When a lanthanum substitutional in α-strontium (dopant: La, 12.5%) is calculated with PBE (remark: doubtful), the total magnetic moment per cell is 1.094 Bohr magnetons.
We ran PBE on zinc replacing aluminum in YInAlN₃ in P3m1 (1/9 substitution) and found that its unit cell dimension a is 3.279 Å, its lattice constant c is 7.845 Å, its ⟨d_NN⟩ (dopant site, 6-fold coordination) is 2.304 Å and its relative change in mean atomic volume is 0.683 %.
We ran PET-MAD-S 1.6 (machine-learned potential) on the AuCdSn₂ (101̄0) surface in P3̄m1 (3.9 Å thin film) and found that its surface energy is 0.45 J/m^2.
When the (112̄0) face of Ca₂N (dicalcium nitride) in R3̄m (3.6 Å thin film) is calculated with PBE, the average nearest-neighbor distance ⟨d_NN⟩ is 2.203 Å, the distance between the top and bottom atomic planes of the slab is 1.889 Å and the minimum distance between any two atoms is 2.203 Å.
We ran PBE on a 2D sheet of ZrSe₃ (zirconium triselenide) in P2₁/m (2L) (remark: doubtful) and found that its electronic DOS in a window of about ±0.2 eV centered on the Fermi energy is 0.083 states/eV per atom.
We ran PBEsol on ordered In₀.₅Ga₀.₅Sb in P3m1 and found that its enthalpy of formation is -0.08 eV per atom.
When a slab cut parallel to the (001) plane of PtAs₂ (platinum diarsenide) (thickness of about 11 Å, with substitution of the outermost As by Bi) is calculated with PBEsol, the average nearest-neighbor distance ⟨d_NN⟩ is 2.529 Å, the vertical height h between the lowest and highest atoms is 9.522 Å and the substituent–host NN distance in the slab is 2.745 Å.
We ran PBE on the hexagonal tungsten mononitride (112̄0) surface in P6̄m2 (8.6 Å thin film) and found that its surface energy is 1.63 J/m^2.